[r2SCAN] HfIr2Sn2Sb (space group R3m, #160): D_calc = 11.98 g/cm3, E_hull (compound itself excluded from the hull) = -33 meV/atom, energy of cohesion = 5.55 eV per atom, density of states at the Fermi energy = 0.28 per eV per atom
[r2SCAN] KCuNpS3 (space group Cmcm, #63): D_calc = 5.07 g/cm3, energy of cohesion = 4.54 eV per atom